First-principles data

Hf1 O5 Pd2 (P2<sub>1</sub>, no. 4) was studied in r2SCAN meta-GGA, where its density equals 8.28 g/cm³, its energy above competing phases equals 110 meV/atom and its cohesive energy equals 5.23 eV/atom. Within a learned potential, on a structure that the potential relaxed and DFT didn't, lutetium tellurate (P2<sub>1</sub>2<sub>1</sub>2<sub>1</sub>, no. 19) is found to have a volume by a learned potential, on a structure that it relaxed and DFT didn't of 12.96 Å³ per atom, a formation energy by a learned potential, on a structure that it relaxed and DFT didn't of -2.865 eV per atom and an energy above rivals by a learned potential, on a structure that it relaxed and DFT didn't of 12 meV per atom. NbNi2As3 (Pnma) was studied in r²SCAN+rVV10, where its density equals 7.98 g/cm³, its energy above competing phases equals 112 meV/atom, its cohesive energy equals 4.67 eV/atom and its states at Fermi level equals 0.55 per eV per atom. Within r2SCAN meta-GGA, C1 Ni1 Sr1 (C2/m, no. 12) (remark: the magnetic order is undecided) is found to have a largest atomic moment of 0.62 μB, a magnetisation of 0.00 T, a size of the spin polarisation at Fermi level of 0.00 % and a lead of parallel spins over the best other order of -4 meV per magnetic atom.